Simulation summary

When a nanosheet of CuSn₃O₄ (#25) (layer count 1) is calculated with r2SCAN+rVV10, the formation energy is -1.10 eV atom⁻¹.
When a (010) slab of ZrS₂ (zirconium disulfide) (#14) (film 9.5 angstroms in thickness) is calculated with vdW-DF-cx (remark: doubtful: it includes the strain energy of another functional's geometry), the surface energy per unit area is 1.25 J m⁻².
When a (101) slab of Rh₂Cu (#140) (film 7.3 angstroms in thickness) is calculated with DFT-PBE, the nearest-neighbor distance averaged over all atoms is 2.504 Å, the film thickness measured between the outermost atomic centers is 6.446 Å and the shortest interatomic contact is 2.439 Å.
When Mg₃Zn₃Te₂Se₄ (#8) is calculated with revTPSS (remark: doubtful: it includes the strain energy of another functional's geometry), the MgZnTe₂–MgZnSe₂ mixing energy (P3m1 endmembers as reference) is 7.628 meV per atom.
When Ga₂AlAs₃ (#44) is calculated with DFT-PBEsol, the unit cell dimension a is 4.023 Å, the b lattice parameter is 12.07 Å and the c-axis length is 5.687 Å.
We ran DFT-PBEsol on the (10-10) surface of Au3CuSn4 (P-3m1) (7.4 Å film) and found that its calculated band-gap energy is 0.00 eV.
We ran DFT-PBEsol on AuGa2 (Fm-3m) and found that its formation energy is -0.25 eV atom⁻¹.
When a (010) slab of Li₂HfO₃ (lithium hafnate) (#15) (film 13.4 angstroms in thickness) is calculated with DFT-PBEsol, the calculated band-gap energy is 3.17 eV.
We ran HSEsol on a neutral Cd-site vacancy in CdHgSTe (#156) (biaxial ε∥ = +0.8%, (0001) plane in the ordered lattice's basis, cell size 36 atoms) and found that its total magnetization of the cell is 0.000 μ_B and its largest local spin magnetic moment μ_spin is 0.025 μ_B.
We ran DFT-PBE on Fe substituting for Cu (site 4 of 5) in Cu₄Zn (#187) (12.5% Fe substitution) (remark: doubtful: the run may have ended in a false, metastable or unconverged electronic or spin state) and found that its density of states within about 0.4 eV of the Fermi energy is 0.636 states/eV per atom, its total magnetization of the cell is 0.000 μ_B and its largest local spin magnetic moment μ_spin is 0.000 μ_B.
We ran hybrid DFT (HSE06) on the (001) surface of Si (Ia-3) (6.7 Å film, hydrogen-capped) and found that its EA is 3.40 eV.
We ran vdW-DF-cx on a neutral Sb-site vacancy (site 2 of 2) in CsSb₂S₄ (#2) (simulation box of 28 atoms) and found that its total magnetization of the cell is 0.995 μ_B and its largest local spin magnetic moment μ_spin is 0.198 μ_B.